[r2SCAN] TlAlCr2O8 in C2/m (remark: without LO-TO splitting): highest-frequency Γ mode without LO–TO splitting = 1033 cm-1
[r2SCAN] Mg₂AlTaO₆ in R3, rhombohedral (remark: without LO-TO splitting): highest-frequency Γ mode without LO–TO splitting = 780 cm-1
[r2SCAN] LiPbF₃ in Pm3̄m, cubic (remark: without LO-TO splitting): highest-frequency Γ mode without LO–TO splitting = 457 cm-1
[r2SCAN] Ra₇Ba₂₅O₃₂ in Pm3̄m, cubic (remark: without LO-TO splitting): highest-frequency Γ mode without LO–TO splitting = 407 cm-1
[r2SCAN] Ba₂Cu₂O₃ in C2/m, monoclinic (remark: without LO-TO splitting): highest-frequency Γ mode without LO–TO splitting = 765 cm-1
[r2SCAN] CaAs₂O₆ in P3̄1m, trigonal (remark: without LO-TO splitting): highest-frequency Γ mode without LO–TO splitting = 758 cm-1
[r2SCAN] Cs₂ZnO₂ in Ibam, orthorhombic (remark: without LO-TO splitting): highest-frequency Γ mode without LO–TO splitting = 469 cm-1
[r2SCAN] K₄ZnBeO₄ in I222, orthorhombic (remark: without LO-TO splitting): highest-frequency Γ mode without LO–TO splitting = 637 cm-1